First-principles data

Calculations on ZrGa3 in I4/mmm with DFT (r2SCAN) yield a calculated energy band gap of 0.0 eV. With hybrid DFT (HSE06), we obtain for RaCaTi2O6 in P4/mmm, no. 123 a calculated energy band gap of 3.3 eV. Calculations on scheelite ZrGeO4 with DD-r2SCANH with spin-orbit coupling yield a calculated energy band gap of 6.7 eV. Calculations on Y3ZrO6 in R-3, no. 148 with hybrid DFT (HSE06) yield a calculated energy band gap of 0.5 eV.